According to PBEsol, the (111) surface of VRu3 (Pm-3m) (13.0 Å film) has a specific surface energy of 2.52 J m-2. At the r²SCAN+rVV10 level, the neutral Hg(i) defect in HgCu2SiSe4 (I-42m, No. 121) (32-atom host supercell, chemical potentials taken from the elemental phases) (remark: doubtful: it includes the strain energy of another functional's geometry) shows a formation energy E_f of 2.63 eV. At the r²SCAN+rVV10 level, the neutral S(Mo) defect (next to 2 Se and 4 Te) in Mo4SSe4Te3 (Cm, No. 8) (24-atom host supercell, chemical potentials taken from the elemental phases) shows a formation energy E_f of 3.77 eV. According to HSE06, Zr6Hf3N (Cmc2_1, No. 36) has a DOS within ~0.4 eV of E_F of 0.526 states/eV per atom. According to r2SCAN, the Pd(Ru) defect in Al2Ru (I4/mmm, No. 139) (1/16 substitution) has a lattice parameter a of 3.132 Å, a length of lattice vector c of 8.428 Å, a ⟨d_NN⟩ (dopant site, 14-fold coordination) of 2.810 Å and a volume change per atom of 0.435 %. At the PBEsol level, the Zr(Tm) defect in MgAgAs-type SnAuTm (1/8 substitution) shows a DOS within ~0.4 eV of E_F of 2.281 states/eV per atom, a degree of spin polarisation around E_F of -83.67 %, a net spin magnetization integrated over the cell of 10.64 μ_B and a largest atomic spin magnetic moment of 1.445 μ_B. At the r²SCAN+SOC level, the neutral Vac(Ag) defect (site 4 of 7) in Ag14PdPt (Amm2, No. 38) (32-atom supercell) shows a DOS within ~0.4 eV of E_F of 0.302 states/eV per atom. At the AM05 level, the neutral Vac(Y) defect in Al2YLa (Fm-3m, No. 225) (32-atom host supercell, chemical potentials taken from the elemental phases) (remark: doubtful: it includes the strain energy of another functional's geometry) shows a formation energy E_f of 2.64 eV. According to MS-B86bl, the neutral In(i) defect in In6Pd (P4/mmm, No. 123) (28-atom cell, Pd-rich growth conditions) (remark: doubtful: it includes the strain energy of another functional's geometry) has a formation energy E_f of 0.82 eV. At the MACE-MPA-0 (machine-learned potential) level, the neutral Vac(Ge) defect (site 3 of 7) in SnGe13 (Imm2, No. 44) (28-atom cell, Sn-rich growth conditions) (remark: doubtful: a label or description may not fit the structure that was computed) shows a formation energy E_f of 1.08 eV. According to r2SCAN, the Al(Zn) defect (site 4 of 5) in ordered Hg0.375Zn0.625S (Pm, No. 6) (1/10 substitution) has a lattice parameter a of 6.936 Å, a b of 3.918 Å, a length of lattice vector c of 12.99 Å, a ⟨d_NN⟩ (dopant site, 4-fold coordination) of 2.295 Å and a volume change per atom of 1.199 %. At the HSE06 level, the (010) face of GaInTe3 (Cc, No. 9) (19.2 Å thick layer) shows a mean NN distance of 2.639 Å, a slab thickness d between the centres of the outermost atoms of 18.05 Å and a shortest interatomic contact of 2.552 Å. At the r2SCAN level, the Bi(Sb) defect (next to 4 In) in AlIn4As3Sb2 (R3m, No. 160) (1/8 substitution) shows a DOS within ~0.4 eV of E_F of 0.044 states/eV per atom. At the PBEsol level, a (110) film of NbPdZn2 (about 8 Å thick (on the ordered crystal's own axes), with Ta for the outermost Nb) shows a mean NN distance of 2.622 Å, a z_max − z_min of the atomic positions of 6.203 Å and a substituent–host NN distance in the slab of 2.698 Å. According to LDA, the neutral Pb(i) defect in PbTi2Ba3O9 (Amm2, No. 38) (30-atom supercell) (remark: doubtful: the moment doesn't fit the electron count, so bands are partly filled on this k-mesh) has a net spin magnetization integrated over the cell of 0.831 μ_B and a largest atomic spin magnetic moment of 0.167 μ_B. At the HSE06+D3 level, a sheet of GaAlSeS (P-3m1) (2 layers) shows a theoretical smallest direct gap of 3.349 eV.